Computed values

1. gaseous SnHMe3, name: hydridotrimethyltin: binary-encounter-Bethe (BEB) theory on G0W0 levels//ωB97X-D3(BJ) (remark: this method missed its lab check) total electron ionization (EI) cross-section maximum 14.5 Å²
2. gaseous Pt(CO)2(thf), name: dicarbonyl(tetrahydrofuran)platinum: ωB97M-V//ωB97X-D3(BJ) Pt 5d contribution to the orbital from which the electron is removed in vertical ionisation 52 %, O 2p contribution to the orbital from which the electron is removed in vertical ionisation 16 %, Pt 6s contribution to the orbital from which the electron is removed in vertical ionisation 15 %, C 2p contribution to the orbital from which the electron is removed in vertical ionisation 9 %, RMS radius of the orbital vacated by vertical ionization 1.7 Å